DFT results

ZrAu2Ga (Fm-3m), (110) surface, 7.0 Å film by r2SCAN -> surface energy 1.21 J/m2
Cs2VF4 (No. 139) by r2SCAN+D3(BJ)-ATM (remark: not the ground state) -> net magnetic moment 0.43 μB/atom
A15 Nb3Si, substitutional Pt on the Si site, 1 in every 8 substituted by HSE06 -> density of states within about 0.4 eV of the Fermi level 0.760 states/eV per atom
V4CuTe8(001) surface (No. 216), 5.4 Å thin film by HSE06 (remark: doubtful: it includes the strain energy of another functional's geometry) -> surface energy 0.33 J/m2